DFT results

crystal & functional & d_min(adatom–Au) at the saddle point of the lowest-energy hopping path [Å] & transition-state height above the clean surface's topmost atom, for the lowest-barrier hop [Å] & atoms-in-molecules (AIM) charge at the saddle point of the minimum-barrier hop [e] & absolute Hirshfeld spin moment of the adatom at the saddle point of the easiest hop [μ_B] \\
\hline
isolated Pt adatom on Au(100) & r²SCAN+rVV10 & 2.52 & 1.82 & -0.16 & 0.00 \\